Simulation summary

formula; space group; case; experimental value; functional; result
NbZrTiN3; Fmm2; -; -; PBEsol; "cell length a 4.403 Å; lattice constant b 4.395 Å; c lattice constant 13.17 Å; volumetric mass density 7.142 g/cm³; average nearest-neighbor distance 2.131 Å; mean nearest-neighbour (NN) distance of niobium for a coordination number of 6 2.205 Å"
TaNbWSi6; P2; In dopant on a Si site (In_Si) (next to 1 Nb, 9 Si, 1 Ta and 3 W), substituted fraction x = 1/24; -; PBEsol; "cell length a 4.730 Å; lattice constant b 6.554 Å; c lattice constant 4.760 Å; mean dopant–neighbour distance over the 14 closest atoms 2.875 Å; relative variation of the volume per atom 1.807 %"
Ti4InAlC2; P-6m2; N substituting for C, 1 in 8; -; PBEsol; "cell length a 3.068 Å; c lattice constant 13.78 Å; mean dopant–neighbour distance over the 6 closest atoms 2.080 Å; relative variation of the volume per atom -0.677 %"
Hf3Ge2; P4/mbm; -; a = 7.06, c = 3.72 Å (U3Si2 type); PBEsol; "cell length a 7.081 Å; c lattice constant 3.653 Å; volumetric mass density 12.34 g/cm³; average nearest-neighbor distance 2.680 Å; minimum nearest-neighbour distance 2.609 Å"